Calculated properties

DFT (r2SCAN) predicts that an O atom (bonded to 2 Ga and 1 Zn; 3.82 Å from the defect) at an O vacancy holding one H (charge -1; as H on metal; the missing O was bonded to 3 Ga; nearest metals Ga at 1.7 Å, Ga at 1.8 Å, Ga at 2.2 Å, Zn at 2.9 Å and Ga at 3.1 Å) in amorphous Ga-Zn mixed oxide with a molar Ga-to-Zn ratio of 2:1 (remark: such values missed their lab check; a learned potential made the glass; metals trap two of the electrons) has a ¹⁷O quadrupole coupling constant (C_Q) of 5.29 MHz and an asymmetry parameter η of the electric field gradient tensor of 0.67.

LAK on r²SCAN geometries gives an O atom (bonded to 4 In; 3.20 Å from the defect) at an O vacancy holding one H (charge +1; as H on metal; the missing O was bonded to 4 In; nearest metals In at 2.0 Å, In at 2.1 Å, In at 2.2 Å, In at 2.9 Å and In at 3.5 Å) in amorphous-phase In2O3 (remark: such values missed their lab check; a learned potential made the glass) a ¹⁷O quadrupole coupling constant (C_Q) of 2.59 MHz.

DFT (r2SCAN) predicts that an O atom (bonded to 2 In, 1 Ga and 1 Zn; 3.12 Å from the defect) at an O vacancy (charge +2; the missing O was bonded to 2 Ga and 2 Zn; nearest metals Ga at 2.1 Å, Zn at 2.2 Å, Zn at 2.3 Å, Ga at 2.4 Å and In at 3.4 Å) in amorphous InGaZnO4 quenched at 3 K/ps (remark: such values missed their lab check; a learned potential made the glass) has a ¹⁷O quadrupole coupling constant (C_Q) of -2.47 MHz and an asymmetry parameter η of the electric field gradient tensor of 0.50.

DFT (r2SCAN) gives an O atom (bonded to 1 Ga and 3 Zn; 3.84 Å from the defect) at an O vacancy with one H 4.2 Å away (charge -1; as H on metal; the missing O was bonded to 1 Ga and 3 Zn; the metals nearest to the vacant site are Zn at 1.4 Å, Zn at 1.4 Å, Zn at 1.6 Å, Zn at 3.4 Å and Zn at 3.4 Å) in a-InGaZnO (In:Ga:Zn = 1:3:6) (remark: such values missed their lab check; a learned potential made the glass; metals trap two of the electrons, and in HSE06 such forms are almost never as stable as charge +1) a ¹⁷O quadrupole coupling constant (C_Q) of -2.95 MHz and an asymmetry parameter η of the electric field gradient tensor of 0.66.

HSE06 on r²SCAN geometries gives an O atom (bonded to 1 In, 1 Ga and 1 Zn at 1.83 to 2.09 Å) in amorphous In-Ga-Zn oxide (In:Ga:Zn = 5:1:6) (defect-free, quenched sample 5) (remark: such values missed their lab check; a learned potential made the glass) a ¹⁷O quadrupole coupling constant (C_Q) of 4.94 MHz.

LAK on r²SCAN geometries gives an O atom (bonded to 1 In and 2 Zn; to 1 In and 3 Zn without the defect; 3.48 Å from the defect) at an O vacancy (charge +2; the missing O was bonded to 1 In, 1 Ga and 2 Zn; nearest metals Zn at 2.1 Å, Zn at 2.3 Å, In at 2.4 Å, Ga at 2.4 Å and Zn at 3.3 Å) in a-InGaZnO (In:Ga:Zn = 2:1:3) (remark: such values missed their lab check; a learned potential made the glass) a ¹⁷O quadrupole coupling constant (C_Q) of 2.54 MHz.

LAK on r²SCAN geometries gives an O atom (bonded to 3 Ga; 3.34 Å from the defect) at an O vacancy (charge 0; the missing O was bonded to 1 In and 2 Ga; nearest metals In at 1.3 Å, Ga at 1.6 Å, In at 3.5 Å, Ga at 3.5 Å and Ga at 3.5 Å) in amorphous In-Ga oxide (In:Ga = 1:1) (remark: such values missed their lab check; a learned potential made the glass; includes a lasting rearrangement of the glass) a ¹⁷O quadrupole coupling constant (C_Q) of 4.63 MHz.

LAK on r²SCAN geometries gives an O atom (bonded to 3 Ga; 3.44 Å from the defect) at interstitial H (charge -1; as a hydroxyl; nearest metals Ga at 2.4 Å, Zn at 2.5 Å, Zn at 2.5 Å, Ga at 2.6 Å and Ga at 2.7 Å) in amorphous Ga-Zn mixed oxide with a molar Ga-to-Zn ratio of 5:1 (remark: such values missed their lab check; a learned potential made the glass; metals trap two of the electrons; includes a lasting rearrangement of the glass) a ¹⁷O quadrupole coupling constant (C_Q) of 4.78 MHz.

DFT (r2SCAN) gives an O atom (bonded to 4 Zn; 3.41 Å from the defect) at an O vacancy (charge 0; the missing O was bonded to 1 In and 3 Zn; nearest metals Zn at 1.6 Å, Zn at 1.8 Å, Zn at 1.8 Å, In at 2.6 Å and Zn at 3.1 Å) in amorphous In-Zn mixed oxide with a molar In-to-Zn ratio of 1:3 (remark: such values missed their lab check; a learned potential made the glass) a ¹⁷O quadrupole coupling constant (C_Q) of -2.09 MHz and an asymmetry parameter η of the electric field gradient tensor of 0.41.

HSE06 on r²SCAN geometries predicts that an O atom (bonded to 1 In and 2 Ga at 1.82 to 2.10 Å) (the lower in coupling of 2 such) in a-InGaZnO (In:Ga:Zn = 1:4:1) (defect-free, melt-quenched sample 4) (remark: such values missed their lab check; a learned potential made the glass) has a ¹⁷O quadrupole coupling constant (C_Q) of 4.52 MHz.

HSE06 on r²SCAN geometries gives an O atom (bonded to 1 Ga and 2 Zn; 2.84 Å from the defect) at an O vacancy holding one H (charge -1; as H on metal; the missing O was bonded to 1 Ga and 3 Zn; nearest metals Ga at 1.8 Å, Zn at 2.6 Å, Zn at 2.6 Å, Zn at 2.7 Å and Ga at 2.8 Å) in amorphous Ga-Zn oxide (Ga:Zn = 1:1) (remark: such values missed their lab check; a learned potential made the glass; metals trap two of the electrons; includes a lasting rearrangement of the glass) a ¹⁷O quadrupole coupling constant (C_Q) of 3.55 MHz.

LAK on r²SCAN geometries predicts that an O atom (bonded to 4 In; to 3 In without the defect; 3.58 Å from the defect) at an O vacancy (charge +2; the missing O was bonded to 2 In and 1 Zn; nearest metals In at 2.1 Å, Zn at 2.4 Å, In at 3.0 Å, Zn at 3.0 Å and In at 3.2 Å) in amorphous In-Zn mixed oxide with a molar In-to-Zn ratio of 2:1 (remark: such values missed their lab check; a learned potential made the glass; includes a lasting rearrangement of the glass) has a ¹⁷O quadrupole coupling constant (C_Q) of -2.09 MHz.

DFT (r2SCAN) predicts that an O atom (bonded to 3 In and 1 Zn at 1.99 to 2.37 Å) (the lower in coupling of 2 such) in amorphous In-Zn oxide (In:Zn = 5:1) (defect-free, quenched sample 6) (remark: such values missed their lab check; a learned potential made the glass) has a ¹⁷O quadrupole coupling constant (C_Q) of -2.61 MHz and an asymmetry parameter η of the electric field gradient tensor of 0.53.

DFT (r2SCAN) predicts that an O atom (bonded to 2 In and 2 Zn at 2.00 to 2.23 Å) in amorphous In-Zn mixed oxide with a molar In-to-Zn ratio of 1:1 (defect-free, melt-quenched sample 6) (remark: such values missed their lab check; a learned potential made the glass) has a ¹⁷O quadrupole coupling constant (C_Q) of -1.50 MHz and an asymmetry parameter η of the electric field gradient tensor of 0.83.

DFT (r2SCAN) predicts that an O atom (neighbours Zn at 1.89 Å (which has 4 O), Ga at 1.90 Å (5 O), Zn at 1.94 Å (4 O); 3.5 Å from the defect) at an O vacancy (charge 0; the missing O was bonded to 1 Ga and 3 Zn; nearest metals Zn at 1.6 Å, Ga at 1.6 Å, Zn at 2.4 Å, Zn at 2.4 Å and Ga at 3.2 Å) in amorphous Ga-Zn mixed oxide with a molar Ga-to-Zn ratio of 1:5 (remark: such values missed their lab check; a learned potential made the glass) has a ¹⁷O quadrupole coupling constant (C_Q) of 3.71 MHz and an asymmetry parameter η of the electric field gradient tensor of 0.37.

DFT (r2SCAN) gives an O atom (bonded to 3 Ga at 1.84 to 2.00 Å) in a-InGaZnO (In:Ga:Zn = 3:2:1) (defect-free, melt-quenched sample 3) (remark: such values missed their lab check; a learned potential made the glass) a ¹⁷O quadrupole coupling constant (C_Q) of 5.52 MHz and an asymmetry parameter η of the electric field gradient tensor of 0.34.

DFT (r2SCAN) gives an O atom (neighbours Ga at 1.82 Å (which has 4 O), In at 2.08 Å (5 O), In at 2.11 Å (4 O); 2.57 Å from the defect) at an O vacancy (charge 0; the missing O was bonded to 2 In and 1 Ga; nearest metals In at 1.3 Å, In at 1.9 Å, Ga at 2.6 Å, Zn at 3.1 Å and In at 3.9 Å) in a-InGaZnO (In:Ga:Zn = 4:1:1) (remark: such values missed their lab check; a learned potential made the glass) a ¹⁷O quadrupole coupling constant (C_Q) of 5.83 MHz and an asymmetry parameter η of the electric field gradient tensor of 0.22.

LAK on r²SCAN geometries gives an O atom (bonded to 4 In; 3.18 Å from the defect) at an O vacancy with one H 2.8 Å away (charge -1; as H on metal; the missing O was bonded to 3 In; the metals nearest to the vacant site are In at 1.6 Å, In at 1.8 Å, In at 2.3 Å, In at 3.2 Å and Ga at 3.6 Å) in a-InGaZnO (In:Ga:Zn = 3:1:1) (remark: such values missed their lab check; a learned potential made the glass; it may ionize in a larger cell; metals trap two of the electrons, and in HSE06 such forms are almost never as stable as charge +1) a ¹⁷O quadrupole coupling constant (C_Q) of 1.60 MHz.

DFT (r2SCAN) predicts that an O atom (bonded to 1 In and 2 Ga; 3.06 Å from the defect) at interstitial H (charge -1; as H on metal; nearest metals Ga at 1.5 Å, Ga at 2.7 Å, Ga at 2.9 Å, In at 3.2 Å and Ga at 3.3 Å) in amorphous In-Ga mixed oxide with a molar In-to-Ga ratio of 1:5 (remark: such values missed their lab check; a learned potential made the glass; usually not the lowest form at this charge; includes a lasting rearrangement of the glass) has a ¹⁷O quadrupole coupling constant (C_Q) of 3.72 MHz and an asymmetry parameter η of the electric field gradient tensor of 0.52.

DFT (r2SCAN) predicts that an O atom (bonded to 1 In and 2 Zn at 1.86 to 2.06 Å) in a-InGaZnO (In:Ga:Zn = 2:3:1) (defect-free, melt-quenched sample 3) (remark: such values missed their lab check; a learned potential made the glass) has a ¹⁷O quadrupole coupling constant (C_Q) of 4.60 MHz and an asymmetry parameter η of the electric field gradient tensor of 0.85.

HSE06 on r²SCAN geometries predicts that an O atom (bonded to 2 In and 2 Zn at 1.95 to 2.25 Å) in amorphous In-Zn mixed oxide with a molar In-to-Zn ratio of 1:2 (defect-free, melt-quenched sample 3) (remark: such values missed their lab check; a learned potential made the glass) has a ¹⁷O quadrupole coupling constant (C_Q) of -1.79 MHz.

DFT (r2SCAN) gives an O atom (bonded to 2 In and 2 Zn at 2.01 to 2.15 Å) in a-InGaZnO (In:Ga:Zn = 1:1:4) (defect-free, melt-quenched sample 5) (remark: such values missed their lab check; a learned potential made the glass) a ¹⁷O quadrupole coupling constant (C_Q) of 1.85 MHz and an asymmetry parameter η of the electric field gradient tensor of 0.77.

LAK on r²SCAN geometries gives an O atom (bonded to 3 In and 1 Zn; 2.79 Å from the defect) at an O vacancy holding two H (charge 0; as two H on metals; the missing O was bonded to 4 In; nearest metals In at 2.1 Å, In at 2.2 Å, In at 2.5 Å, In at 2.5 Å and Ga at 3.6 Å) in amorphous In-Ga-Zn oxide (In:Ga:Zn = 3:1:2) (remark: such values missed their lab check; a learned potential made the glass) a ¹⁷O quadrupole coupling constant (C_Q) of 3.22 MHz.

HSE06 on r²SCAN geometries predicts that an O atom (bonded to 1 In and 3 Zn; 2.93 Å from the defect) at interstitial H (charge -1; as H on metal; nearest metals Zn at 1.6 Å, In at 1.9 Å, Zn at 2.2 Å, Zn at 3.1 Å and In at 3.2 Å) in amorphous In-Zn mixed oxide with a molar In-to-Zn ratio of 1:5 (remark: such values missed their lab check; a learned potential made the glass; usually not the lowest form at this charge; includes a lasting rearrangement of the glass) has a ¹⁷O quadrupole coupling constant (C_Q) of 3.24 MHz.

HSE06 on r²SCAN geometries predicts that an O atom (bonded to 2 In and 1 Ga; 2.51 Å from the defect) at interstitial H (charge -1; as H on metal; nearest metals In at 1.8 Å, Ga at 2.3 Å, In at 2.9 Å, In at 2.9 Å and In at 3.7 Å) in a-InGaZnO (In:Ga:Zn = 10:1:1) (remark: such values missed their lab check; a learned potential made the glass; usually not the lowest form at this charge) has a ¹⁷O quadrupole coupling constant (C_Q) of 5.32 MHz.

LAK on r²SCAN geometries predicts that an O atom (bonded to 3 In and 1 Ga; 3.41 Å from the defect) at interstitial H (charge +1; as a hydroxyl; nearest metals Ga at 2.5 Å, In at 2.5 Å, In at 2.6 Å, In at 2.6 Å and In at 3.1 Å) in amorphous In-Ga oxide (In:Ga = 3:1) (remark: such values missed their lab check; a learned potential made the glass) has a ¹⁷O quadrupole coupling constant (C_Q) of -2.92 MHz.

HSE06 on r²SCAN geometries predicts that an O atom (bonded to 2 In, 1 Ga and 1 Zn; 3.37 Å from the defect) at an O vacancy (charge +2; the missing O was bonded to 2 Ga; nearest metals Ga at 1.6 Å, Ga at 2.7 Å, Zn at 2.8 Å, Ga at 3.1 Å and In at 3.5 Å) in a-InGaZnO (In:Ga:Zn = 1:3:2) (remark: such values missed their lab check; a learned potential made the glass; includes a lasting rearrangement of the glass) has a ¹⁷O quadrupole coupling constant (C_Q) of -4.01 MHz.

LAK on r²SCAN geometries predicts that an O atom (bonded to 1 Ga and 2 Zn; 2.81 Å from the defect) at interstitial H (charge -1; as H on metal; nearest metals Zn at 1.7 Å, Zn at 1.7 Å, Zn at 2.6 Å, Ga at 2.7 Å and Zn at 2.7 Å) in amorphous Ga-Zn mixed oxide with a molar Ga-to-Zn ratio of 1:2 (remark: such values missed their lab check; a learned potential made the glass; usually not the lowest form at this charge) has a ¹⁷O quadrupole coupling constant (C_Q) of 5.07 MHz.

LAK on r²SCAN geometries gives an O atom (bonded to 2 In and 1 Zn; 3.02 Å from the defect) at an O vacancy holding one H (charge +1; as H on metal; the missing O was bonded to 1 In and 2 Ga; nearest metals Ga at 1.9 Å, In at 2.1 Å, Ga at 2.4 Å, Zn at 2.8 Å and In at 3.6 Å) in a-InGaZnO (In:Ga:Zn = 1:2:1) (remark: such values missed their lab check; a learned potential made the glass) a ¹⁷O quadrupole coupling constant (C_Q) of 5.52 MHz.

LAK on r²SCAN geometries gives an O atom (bonded to 3 In and 1 Ga; to 3 In without the defect; 3.28 Å from the defect) at an O vacancy holding two H (charge +2; as one H on metal and a hydroxyl; the missing O was bonded to 1 In and 2 Ga; nearest metals Ga at 1.8 Å, Ga at 2.0 Å, In at 2.6 Å, In at 3.3 Å and In at 3.3 Å) in amorphous In-Ga mixed oxide with a molar In-to-Ga ratio of 2:1 (remark: such values missed their lab check; a learned potential made the glass; includes a lasting rearrangement of the glass) a ¹⁷O quadrupole coupling constant (C_Q) of 3.00 MHz.

DFT (r2SCAN) gives an O atom (bonded to 1 In and 3 Ga; 2.75 Å from the defect) at an O vacancy (charge 0; the missing O was bonded to 3 In and 1 Ga; nearest metals In at 1.7 Å, Ga at 2.1 Å, In at 2.3 Å, In at 2.4 Å and Ga at 3.0 Å) in amorphous In-Ga mixed oxide with a molar In-to-Ga ratio of 1:2 (remark: such values missed their lab check; a learned potential made the glass) a ¹⁷O quadrupole coupling constant (C_Q) of -1.64 MHz and an asymmetry parameter η of the electric field gradient tensor of 0.66.

HSE06 on r²SCAN geometries predicts that an O atom (bonded to 2 Ga and 2 Zn; 2.86 Å from the defect) at an O vacancy holding one H (charge +1; as H on metal; the missing O was bonded to 3 In and 1 Zn; nearest metals Zn at 1.9 Å, In at 2.1 Å, In at 2.2 Å, In at 2.8 Å and Zn at 3.0 Å) in a-InGaZnO (In:Ga:Zn = 5:1:3) (remark: such values missed their lab check; a learned potential made the glass) has a ¹⁷O quadrupole coupling constant (C_Q) of 1.58 MHz.